SrAg₂Ga (R3̄m)
functional: DFT-PBEsol
density of states N(E) averaged over approximately E_F ± 0.2 eV: 0.486 states/eV per atom
⟨v_F⟩: 7.122 10⁵ m/s

TiTaNi2Si4 (P2/m)
functional: DFT-r2SCAN
density of states N(E) averaged over approximately E_F ± 0.2 eV: 0.489 states/eV per atom